Computed values

compound, space group, system, theory, remark, result
Pt2Te3, R-3m, "S substituting for Te (site 1 of 3), 16.7% S", rev-vdW-DF2, -, electronic DOS in a window of about ±0.4 eV centered on the Fermi energy 0.341 states/eV per atom
IrAl3, "P63/mmc, no. 194", "Hg_{Al} (3-fold site), 16.7% Hg doping", r2SCAN, -, electronic DOS in a window of about ±0.4 eV centered on the Fermi energy 0.164 states/eV per atom
HfTa3C2, "P-3m1, no. 164", -, r2SCAN+SOC, -, electronic DOS in a window of about ±0.4 eV centered on the Fermi energy 0.468 states/eV per atom
MoVSe2Te2, "P-6m2, no. 187", "Ga_{V}, 1 in every 4 substituted", r2SCAN+D3(BJ), -, electronic DOS in a window of about ±0.4 eV centered on the Fermi energy 0.453 states/eV per atom; spin polarisation near the Fermi level 21.48 %; maximum local spin moment 1.383 Bohr magnetons
Ti4MoBi, "C2/m, no. 12", "Pb_{Bi}, 1 in every 6 substituted", rev-vdW-DF2, -, electronic DOS in a window of about ±0.4 eV centered on the Fermi energy 0.929 states/eV per atom
Sn3Ge3Si10, Cm, "In substituting for Ge (site 1 of 3), 1 in 6", PBEsol, -, electronic DOS in a window of about ±0.4 eV centered on the Fermi energy 0.105 states/eV per atom
IrPtTe6, "R-3, no. 148", "Fe_{Ir}, 1 in every 4 substituted", r2SCAN+rVV10, -, electronic DOS in a window of about ±0.4 eV centered on the Fermi energy 0.411 states/eV per atom
LiAg3Ru2O6, "C2/m, no. 12", "Al_{Ru}, 1 in every 6 substituted", HSE06, -, electronic DOS in a window of about ±0.4 eV centered on the Fermi energy 0.080 states/eV per atom; spin polarisation near the Fermi level -99.66 %; cell spin magnetic moment 11 Bohr magnetons; maximum local spin moment 1.549 Bohr magnetons
CaLaPdAg, "Pm, no. 6", -, r2SCAN+SOC, -, electronic DOS in a window of about ±0.4 eV centered on the Fermi energy 0.670 states/eV per atom
MnCu2In, "Fm-3m, no. 225", "Mg_{Mn}, 1 in every 8 substituted", r2SCAN+rVV10, -, electronic DOS in a window of about ±0.4 eV centered on the Fermi energy 0.323 states/eV per atom; spin polarisation near the Fermi level -16.65 %; maximum local spin moment 4.086 Bohr magnetons
Cu3Sn, P63/mmc, "Y substituting for Sn, 1 in 6", HSE06, -, electronic DOS in a window of about ±0.4 eV centered on the Fermi energy 0.238 states/eV per atom
Y2Pt4Ga3Si, "P-4m2, no. 115", "As_{Si}, 1 in every 4 substituted", PBEsol, -, electronic DOS in a window of about ±0.4 eV centered on the Fermi energy 0.440 states/eV per atom
Ag4BiSb, "F-43m, no. 216", -, r2SCAN, doubtful, electronic DOS in a window of about ±0.4 eV centered on the Fermi energy 0.402 states/eV per atom
TaV2Fe3, "P4/mmm, no. 123", -, r2SCAN-L, -, electronic DOS in a window of about ±0.4 eV centered on the Fermi energy 1.014 states/eV per atom
Sc2IrCo, "P4/mmm, no. 123", "H_{i}^{0}, 32-site supercell", r2SCAN+rVV10, -, electronic DOS in a window of about ±0.4 eV centered on the Fermi energy 0.336 states/eV per atom; spin polarisation near the Fermi level 14.88 %; cell spin magnetic moment 3.239 Bohr magnetons; maximum local spin moment 1.234 Bohr magnetons
V2Pt2S3Se5, "P1, no. 1", "Sb_{V} (next to 3 S and 3 Se), 1 in every 4 substituted", rVV10, "doubtful: the moment doesn't fit the electron count, so bands are partly filled on this k-mesh", electronic DOS in a window of about ±0.4 eV centered on the Fermi energy 0.453 states/eV per atom; spin polarisation near the Fermi level 35.21 %; cell spin magnetic moment 2.379 Bohr magnetons; maximum local spin moment 1.048 Bohr magnetons
Cr3CAs, "Cmcm, no. 63", "Cr_{As}^{0}, 30-site supercell", r2SCAN, "not the ground state; doubtful: the cells may be in different spin or electronic states, so their differences needn't come from the stated change", electronic DOS in a window of about ±0.4 eV centered on the Fermi energy 0.734 states/eV per atom; spin polarisation near the Fermi level 10.78 %; cell spin magnetic moment 17.61 Bohr magnetons; maximum local spin moment 2.248 Bohr magnetons
Nb6NiCu, "I4/mmm, no. 139", "v_{Nb}^{0} (next to 2 Cu, 10 Nb and 2 Ni), 32-site supercell", SG4, -, electronic DOS in a window of about ±0.4 eV centered on the Fermi energy 0.997 states/eV per atom
SrLa2AlO, "P2/m, no. 10", "B_{O}, 1 in every 6 substituted", r2SCAN, -, electronic DOS in a window of about ±0.4 eV centered on the Fermi energy 0.542 states/eV per atom
Fe3Pt2Pd2Ni3, "P4mm, no. 99", "Co_{Ni} (next to 4 Fe, 4 Ni and 4 Pt), 6.67% Co doping", r2SCAN, -, electronic DOS in a window of about ±0.4 eV centered on the Fermi energy 0.799 states/eV per atom; spin polarisation near the Fermi level -57.95 %; cell spin magnetic moment 65.66 Bohr magnetons; maximum local spin moment 3.189 Bohr magnetons
ordered Hf0.2Zr0.8C, "C2/m, no. 12", "v_{Zr}^{0} (site 2 of 2), 30-site supercell", vdW-DF2, -, electronic DOS in a window of about ±0.4 eV centered on the Fermi energy 0.336 states/eV per atom
Ag5In, "R32, no. 155", "Cd_{In}, 1 in every 4 substituted", r2SCAN+D4+SOC, -, electronic DOS in a window of about ±0.4 eV centered on the Fermi energy 0.248 states/eV per atom
Rb2TaF2Br4, "C2/m, no. 12", "Cl_{Br} (site 2 of 2), 1 in every 16 substituted", PBEsol, -, electronic DOS in a window of about ±0.4 eV centered on the Fermi energy 0.313 states/eV per atom
Ta5NbC6, "P-3m1, no. 164", "Mo_{Nb}, 1 in every 4 substituted", r2SCAN, -, electronic DOS in a window of about ±0.4 eV centered on the Fermi energy 0.295 states/eV per atom